Computed values

formula, symmetry, case, theory, result
In₃GaAs₄, Pmm2, "Si-for-In substitution (site 2 of 2), substitution level 1/12", PBEsol, substitution energy 1.02 eV
TiCu6Al6, C2/m, "neutral Ti-on-Cu antisite (site 2 of 2), 26-atom cell, from the pure elements", r²SCAN, formation enthalpy 1.31 eV
VF₃, Pm-3m, "neutral interstitial Cu atom, 32-site supercell, μ_F at the F-rich limit", PBEsol, formation enthalpy 3.09 eV
Ti₆Al₂N, Fm-3m, -, r²SCAN, length of lattice vector a 8.161 Å
Bi3Se4, R-3m, "I substituting for Se (6-fold site), 1 in 16", rVV10, substitution energy 0.52 eV
BaZn₃P₃, Pm-3n, "neutral vacant P site, 28-atom supercell, elemental reference states", PBEsol, formation enthalpy 1.29 eV
Pt₂Cu₃, C2/m, "neutral interstitial B atom, 30 atoms/cell", optB88-vdW, density of states N(E) averaged over approximately E_F ± 0.4 eV 0.512 states/eV per atom
Ca₃PdIn₃Ge₂, P31m, "neutral antisite Pd on the Ge sublattice, 27-atom supercell, elemental reference states", PBEsol, formation enthalpy -0.19 eV